Calculated properties

Compound	Symmetry	Case	Method	Remark	Electron effective mass m* [m₀]
BaSiSe3	C2/m	-	EV93	-	0.79
ordered Mg0.5Zn1.5BeTe3	No. 156	-	DFT (PBEsol)	doubtful	0.15
O7Si2Y2	No. 227	+1% uniaxial strain along [110]	mTASK	doubtful	1.45
CdMg4S6Zn	No. 10	-	DFT (PBEsol)	-	0.30
MgS3Sr2	No. 164	-	DFT-LDA	-	0.41
Ga4In2SeTe5	No. 8	-	OFR2	-	0.20
Br2Cl4SeTl2	No. 139	+3% biaxial strain in the (001) plane, other dimensions held	SCAN	-	0.62
BrCs	No. 221	on the lattice of TlBr	DFT (PBEsol)	-	0.44
Cl2Sr2Te	No. 164	-	HSE06+D3(BJ)	-	0.48
CuC2N3	Cmcm	-	r2SCAN meta-GGA	-	0.37
F6Mg2Pb	No. 162	-	DFT (PBEsol)	-	0.68
AgLiS4Sc2	No. 46	on the lattice of Sc2LiAgSe4	DFT (PBEsol)	doubtful	1.16
CuGa2PS2	No. 119	-	r2SCAN meta-GGA	-	0.18
Al4GaInN12Sc6	No. 8	-	r2SCAN meta-GGA	doubtful: two programs disagree under PBEsol	1.21
AsN5Sc6	No. 157	-	DFT (PBEsol)	-	1.11
BeO	No. 136	-3% uniaxial strain along [100], other dimensions held	HSE06 hybrid DFT	-	0.59